| Formula | Symmetry | System | Method | Work function [eV] |
|---|---|---|---|---|
| MnAl | - | thin (100)-oriented layer, thickness t ≈ 8 Å (ordered-cell indices) | MS-PBEl | 4.60 |
| MoCu4 | I4/mmm | (110)-oriented surface, slab thickness = 7.2 Å | LDA | 4.43 |